Calculated properties

| crystal | system | functional | remark | thermodynamic threshold (T = 0 K) [eV] |
|---|---|---|---|---|
| ion-pair production in the gas phase (e + CrOCl3 → CrOCl2⁺ + Cl⁻ + e) | - | B2GP-PLYP-D3(BJ)//ωB97X-D3(BJ) | not checked against measurements; spin-contaminated | 9.15 |
| gas-phase dissociative ionization e⁻ + Ir(C4H6) → Ir⁺ + 1,3-C4H6 + 2 e⁻ | ligand: butadiene | PBE0-D3(BJ)//ωB97X-D3(BJ) | not checked against measurements; includes a large, rough spin-orbit shift; a ground state's spin is unsure | 11.12 |
| electron ionization of gaseous Mo(CO)5 with neutral loss of Mo(CO)4 to leave CO⁺ and 2 free electrons | - | PBE0-D3(BJ)//ωB97X-D3(BJ) | not checked against measurements | 15.67 |
| CF3CH2 + F⁺ + 2e⁻ channel in the electron ionization of gas-phase CH2FCF3 | parent molecule: 1,1,1,2-tetrafluoroethane | PBE0-D3(BJ)//ωB97X-D3(BJ) | - | 22.01 |
| TiCl + F⁺ + 2e⁻ channel in the electron ionization of gas-phase TiFCl | - | PBE0-D3(BJ)//ωB97X-D3(BJ) | not checked against measurements | 23.67 |
| gas-phase DEA reaction GeOCl + e⁻ → GeCl + O⁻ | - | CCSD(T)//ωB97X-D3(BJ) | not checked against measurements | 2.67 |
| reaction InH2I(g) + e⁻ → InHI⁺(g) + H(g) + 2e⁻ | - | ωB97M-V//ωB97X-D3(BJ) | not checked against measurements | 9.96 |
| the gas-phase ion-pair formation e⁻ + PHBr2 → PBr2⁺ + H⁻ + e⁻ | - | B2GP-PLYP-D3(BJ)//ωB97X-D3(BJ) | not checked against measurements | 10.84 |
| the gas-phase dissociative ionization e⁻ + allyl → CH2=C=CH2 + H⁺ + 2 e⁻ | parent molecule: allyl radical | B2GP-PLYP-D3(BJ)//ωB97X-D3(BJ) | not checked against measurements | 15.94 |
| the gas-phase dissociative ionization e⁻ + GeH2Br2 → GeHBr2 + H⁺ + 2 e⁻ | - | PBE0-D3(BJ)//ωB97X-D3(BJ) | not checked against measurements | 16.82 |
| reaction CoOCl(g) + e⁻ → CoO⁺(g) + Cl(g) + 2e⁻ | - | r²SCAN-D4//ωB97X-D3(BJ) | not checked against measurements | 12.90 |
| GeH(AsH3) + H⁺ + 2e⁻ channel in the electron ionization of gas-phase GeH2(AsH3) | - | r²SCAN-D4//ωB97X-D3(BJ) | not checked against measurements | 16.45 |
| the gas-phase dissociative ionization e⁻ + ZnH(OH) → ZnH⁺ + OH + 2 e⁻ | - | ωB97M-V//ωB97X-D3(BJ) | not checked against measurements | 12.16 |
| the gas-phase dissociative electron attachment e⁻ + OsOF2 → OsF2 + O⁻ | - | r²SCAN-D4//ωB97X-D3(BJ) | not checked against measurements | 4.39 |
| the gas-phase dissociative electron attachment e⁻ + SnOBr → SnBr + O⁻ | - | PBE0-D3(BJ)//ωB97X-D3(BJ) | not checked against measurements | 1.97 |
| gas-phase dissociative electron attachment e⁻ + NsBu2 → CH3CH2CHNCH(CH3)CH2CH3 + CH3⁻ | parent molecule: di-sec-butylaminyl radical | CCSD(T)//ωB97X-D3(BJ) | not checked against measurements | 0.72 |